First-principles data

At the r²SCAN+rVV10 level, the band of the rock of CH2 bonded to C and N (mixed with the rock of CH3 bonded to C; 2 modes per cell) at the reacting site after the step O-H* + SiMe3(NEt2) → O-SiMe2(NEt2)* + CH4 on alpha-cristobalite SiO2 (101) surface carrying 4.9 × 10¹⁴ single silanols/cm² (supercell cross-section 1.6 nm²) (remark: not checked against measurements; the product may have lower forms) shows an IR intensity per cell from the dynamic dipole normal to the surface of 0.2 km/mol.